Simulation summary

baddeleyite-type HfO2, substitutional niobium impurity at the hafnium site paired with a substitutional fluorine impurity at the oxygen site, charge -1, spin 1/2, on the O site with 3 Hf at a mean 2.08 Å, about C1 symmetry, nucleus: Hf with 6 O at 2.04 to 2.20 Å and 1 F at 2.22 Å, 3.58 Å from the atom with the most spin | DFT-HSE06 (remark: hardly checked against measurements for such a metal; this charge is never the stable one; the isotropic part lacks core polarization) | isotropic ¹⁷⁷Hf hyperfine coupling a: 6.34 MHz | axial ¹⁷⁷Hf hyperfine coupling b (A∥ = a + 2b): 0.24 MHz